Computed values

- Cd2SSe (P3m1), (11-20) surface, 6.3 Å film: PET-MAD-S 1.6 (machine-learned potential) surface energy 0.40 J/m2
- ScInO₃ (Pna2₁): DFT-PBE volume 12.2 Å³/atom
- GeSn3O8 (Immm): DFT-PBE (remark: doubtful) mean electronic relative permittivity 4.857, long-wavelength refractive index (mean over directions) 2.204
- In₂GaAl₃P₆ (Cm): PET-MAD-S 1.6 (machine-learned potential) formation energy -0.56 eV/atom